orthorhombic ordered MgS0.6Te0.4 (Immm, orthorhombic) / DFT-LDA / ΔH_f: -1.16 eV per atom
tetragonal V4O5 (I4/m, tetragonal) / DFT (PBEsol) (remark: doubtful) / ΔH_f: -2.09 eV per atom
cubic Cs3SbBr6 (Fm-3m, cubic) / DFT-LDA (remark: doubtful: it includes the strain energy of another functional's geometry) / ΔH_f: -1.53 eV per atom
D019 Ti3In / BLYP (remark: doubtful: it includes the strain energy of another functional's geometry) / ΔH_f: -0.04 eV per atom
cubic MnRhCoAl (F-43m, cubic) / DFT-LDA / ΔH_f: -0.40 eV per atom
rhombohedral V5CN4 (R-3m, rhombohedral) / DFT (PBEsol) / ΔH_f: -1.07 eV per atom
monoclinic Cu4ZnSn (C2/m, monoclinic) / PET-MAD-S 1.6 (machine-learned potential) (remark: doubtful: it relaxed to a cell whose proportions differ from the given one's by over 8%) / ΔH_f: 0.02 eV per atom
tetragonal La5AuS8 (I-4, tetragonal) / DFT (PBEsol) / ΔH_f: -1.93 eV per atom